clean Mo(100) surface after uptake of 7.6 F atoms/nm², periodic surface cell, 0.79 nm² in area by RPBE//r²SCAN+rVV10 (remark: r2SCAN+rVV10 missed its lab check on level shifts; r2SCAN+rVV10's magnetism here may be an artefact) => work function 5.08 eV, change in work function from the unmodified surface 1.17 eV
perovskite BaZrO3, (001) film at +3% biaxial strain, space group Ima2, pseudocubic axes a ≤ b by LDA (remark: the same calculation in r2SCAN+rVV10 missed its lab check; functionals disagree on how polar it is; the cell is polar, so this may be a frozen ferroelectric's response; its symmetry isn't settled; r2SCAN+rVV10 missed a lab check of how strain shifts anatase's soft mode) => soft-mode frequency along a 46 cm-1, soft-mode frequency along b 46 cm-1, soft-mode frequency along c 104 cm-1, soft-mode share of the ionic permittivity along a 0.66, soft-mode share of the ionic permittivity along b 0.66, soft-mode share of the ionic permittivity along c 0.43
bare W(110) slab, reaction [CH3S]* + HfCp(NMe2)3 → NMe2* + [CH3S]Hf(C5H5)(NMe2)2 (HfCp(NMe2)3 = (cyclopentadienyl)tris(dimethylamido)hafnium) at a full inhibitor layer of methanethiol (bound by MeSH → CH3S* + ½ H2; 8.1 per nm²), 1.48 nm² supercell, gas pressure 10 Pa by transition-state theory on optB88-vdW//r²SCAN+rVV10 (remark: not checked against measurements; from a constrained structure, not a true saddle; the final products' energy is unknown; with estimated vibrations) => log10 of the net rate per site in s⁻¹, ignoring competing reactions (150 °C) -62.3, log10 of the net rate per site in s⁻¹, ignoring competing reactions (250 °C) -51.7, log10 of the net rate per site in s⁻¹, ignoring competing reactions (350 °C) -44.5
amorphous InGaZnO4 (cooled at 270 K/ps), O atom (bonded to 1 In and 2 Ga; 3.17 Å from the defect) at an O vacancy holding one H (charge -1; as H on metal; the missing O was bonded to 2 In and 1 Ga; nearest metals In at 1.8 Å, Ga at 2.1 Å, In at 2.4 Å, In at 3.5 Å and Ga at 3.5 Å) by r²SCAN (remark: not checked against measurements; a learned potential made the glass; it may ionize in a larger cell; metals trap two of the electrons, and in HSE06 such forms are almost never as stable as charge +1; without the cell's charged background, about 0.2 eV higher per unit of positive charge; with the core hole its sign may differ) => initial-state O 1s binding-energy shift (relative to its element's mean in the defect-free film) -0.27 eV, initial-state O 1s binding-energy shift (relative to the same atom without the defect) -0.04 eV
aqueous conversion of [ZrF4(H2O)4] (dodecahedral, singlet) to [ZrF4(H2O)3] (capped octahedral, singlet), balancing H2O in the liquid state by LC-ωPBE-D3(BJ)/SMD//B3LYP-D4 with no outer waters (remark: not checked against measurements) => standard Gibbs energy change at 25 °C -7.3 kJ/mol
threefold-coordinated Si atom bonded to two Si and one O, close to the SiO$_2$/Si(001) interface, 1.2 Å into the Si from interface 1, total charge 0, reaction: Si• + H2O → Si-OH + H by r²SCAN+rVV10 + transition-state theory with a kT/h prefactor (remark: one path at one site in one model; the released atom ends up bonded, not free; an end point may not be fully relaxed; more than one step, with one saddle converged; not checked against measurements) => log10 of the zero-point-corrected reverse rate per second (at 125 °C) -1.9, log10 of the zero-point-corrected reverse rate per second (at 400 °C) 4.4
zinc-blende GaAs (F-43m), B on Ga's site next to O on As's site, charge +1, atom: O with 1 B at 1.32 Å and 1 Ga at 1.99 Å, part of the defect by HSE06 ΔSCF on r²SCAN geometries (remark: such values missed their lab check; one k-point can split like atoms by about 0.3 eV) => core-level O 1s binding-energy shift (relative to O on As's site at charge +1) 0.30 eV
baddeleyite-type HfO$_2$, Ti at an interstitial site, net spin moment: 1 μB for charge -1, 0 μB for charge -2 by r²SCAN (remark: one charge would lose its carrier to a band; such values missed their lab check) => relaxation energy (charge -1, from the geometry of charge -2) 0.59 eV, Huang Rhys factor (charge -1, from the geometry of charge -2) 17, effective phonon energy (charge -1, along the -1/-2 configuration coordinate) 24 meV, relaxation energy (charge -2, from the geometry of charge -1) 0.55 eV, Huang Rhys factor (charge -2, from the geometry of charge -1) 15, effective phonon energy (charge -2, along the -1/-2 configuration coordinate) 22 meV
the reaction MoF6* + H* → MoF5* + HF* on Si-terminated tetragonal MoSi2(112) by r²SCAN+rVV10//rev-vdW-DF2 (remark: this method puts whole depositions too far uphill) => reaction energy (each species adsorbed separately) 0.76 eV
cubic BN, native N interstitial, charge 0, spin 1/2, about D2 symmetry, nucleus: B with 4 N at 1.44 to 1.60 Å, 1.44 Å from the atom with the most spin, mean of 4 alike by r²SCAN on HSE06 geometries => quadrupole coupling eQVzz/h of ¹¹B 0.73 MHz, net spin on the atom (in its Voronoi cell) 0.015 electrons
a-SiO$_2$ with 4.1 surface OH sites per nm², band of the Si-H stretch of SiH3 bonded to O (the lower in wavenumber of 2 such; one mode per cell) at the reacting site after the step O-H* + SiH3(NiPr2) → O-SiH3* + HNiPr2, computational cell 1.5 nm² in area by rev-vdW-DF2 (remark: such values missed their lab check in r2SCAN+rVV10; one small patch, and a learned potential made the glass; the product may have lower forms) => harmonic wavenumber 2093 cm-1
coherent epitaxial Ti film on W(110), 1 ML film by r²SCAN+rVV10 => work function 4.10 eV, shortest distance from the first layer to substrate W 2.70 Å, Bader charge per atom of the first layer 0.51 e, magnitude of the top layer's Hirshfeld spin moment per atom 1.13 μB, top layer's d-band centre relative to the Fermi level 1.40 eV
polar orthorhombic (Pca21) Hf0.5Zr0.5O2 with S on 6.25% of the anion sites, stress-free, one Hf$_{16}$Zr$_{16}$O$_{60}$S$_4$ SQS, monodomain, 1 = long axis, 3 = polarization direction with fluorite as the nonpolar reference by r²SCAN (remark: not checked against measurements) => piezoelectric constant e33 -1.55 C/m², piezoelectric constant e31 -1.34 C/m², piezoelectric constant e32 -1.55 C/m², piezoelectric constant e15 -0.14 C/m², piezoelectric constant e24 0.71 C/m²
AlN(10$\bar{1}$0) with all Al on-top sites singly occupied by NH$_2$ and all N on-top sites by H, band of the less bonded N-H stretch of hydrogen-bonded NH2 bonded to Al (one mode per cell) at the reacting site after the step N-H* + SiMe3(NMe2) → N-SiMe3* + HNMe2, computational cell 0.9 nm² in area by r²SCAN+rVV10 (remark: the product may have lower forms) => harmonic wavenumber 3590 cm-1, harmonic wavenumber with D in place of H 2635 cm-1
diamond cubic Si (Fd-3m), B on Si's site next to N on Si's site, in its lowest form at each charge by r²SCAN => relaxation volume (charge -1, Fermi level at the valence band top) -31.1 Å³, relaxation volume (charge -1, Fermi level at the conduction band bottom) -28.3 Å³, slope of the formation energy with tensile biaxial strain in the (001) plane (charge -1, Fermi level at the valence band top) 238 meV/%, slope of the formation energy with tensile strain under uniaxial stress along [110] (charge -1, Fermi level at the valence band top, minimum over orientations) 37 meV/%, slope of the formation energy with tensile strain under uniaxial stress along [110] (charge -1, Fermi level at the valence band top, maximum over orientations) 187 meV/%
ZnEt2 adsorbed on TiN(111), with a full layer of NH in the places of the next N, non-dissociative adsorption, θ = 0.68 nm⁻² by vdW-DF2 (remark: not checked against measurements; an idealized termination) => adsorption energy (negative if bound) -0.51 eV
gaseous CoCl(CO)3, name: tricarbonylchlorocobalt by B2GP-PLYP-D3(BJ)//ωB97X-D3(BJ) (remark: not checked against measurements; a ground state's spin is unsure; spin-contaminated) => adiabatic electron affinity 1.56 eV
non-crystalline In-Zn oxide of metal composition In:Zn = 1:5, Zn atom (bonded to 4 O at 1.88 to 2.08 Å) (the lower in coupling of 2 such), quenched, defect-free, sample ID 1 by HSE06 on r²SCAN geometries (remark: such values missed their lab check; a learned potential made the glass) => quadrupole coupling C_Q of ⁶⁷Zn -31.6 MHz
gaseous MoClBr, name: bromochloromolybdenum by binary-encounter-Bethe (BEB) theory on Hartree-Fock orbitals with an ωB97M-V threshold (remark: not checked against measurements; Hartree-Fock's electronic state may differ from DFT's) => total electron-impact ionization cross section at 10 eV 0.101 Å², total electron-impact ionization cross section at 12 eV 0.542 Å², total electron-impact ionization cross section at 15 eV 2.39 Å², total electron-impact ionization cross section at 20 eV 5.48 Å², total electron-impact ionization cross section at 30 eV 9.04 Å², total electron-impact ionization cross section at 50 eV 11.6 Å²
a bilayer of α-In2Se3 (fourfold side up) on α-In2Se3 (fourfold side down) in AbBcA BaCcB stacking, under a vertical pressure of 8 GPa, sites lettered from the bottom, anions in capitals by optB86b-vdW (remark: not checked against measurements; rough, as the gap is nearly or fully closed; a layer's own planes slip at some shifts, so it may keep its form only by symmetry; the stacking is a saddle in r2SCAN+rVV10 once the layers' own planes may shear) => valence band maximum relative to the vacuum above -4.658 eV, conduction band minimum relative to the vacuum above -4.624 eV
gaseous CHF2CHF2, name: 1,1,2,2-tetrafluoroethane by PBE0-D3(BJ)//ωB97X-D3(BJ) => vertical ionization energy 12.46 eV, adiabatic ionization energy 11.25 eV
reaction TaCl$_2$Br$_2$(g) + e⁻ → TaCl$_2$Br⁺(g) + Br⁻(g) + e⁻ by B2GP-PLYP-D3(BJ)//ωB97X-D3(BJ) (remark: not checked against measurements) => thermochemical threshold energy at 0 K 7.98 eV
gaseous ZrCl3(O2CH), name: trichloro(formato)zirconium by binary-encounter-Bethe (BEB) theory on Hartree-Fock orbitals with an ωB97M-V threshold (remark: not checked against measurements; Hartree-Fock's electronic state may differ from DFT's) => total electron-impact ionization cross section at 12 eV 0.0470 Å², total electron-impact ionization cross section at 15 eV 1.23 Å², total electron-impact ionization cross section at 20 eV 4.88 Å², total electron-impact ionization cross section at 30 eV 10.1 Å², total electron-impact ionization cross section at 50 eV 14.8 Å², total electron-impact ionization cross section at 70 eV 16.0 Å²
the gas-phase ion-pair formation e⁻ + CF3CH2CHF2 → CF3CH2CHF⁺ + F⁻ + e⁻, parent molecule: 1,1,1,3,3-pentafluoropropane by CCSD(T)//ωB97X-D3(BJ) (remark: not checked against measurements) => thermochemical threshold energy at 0 K 10.27 eV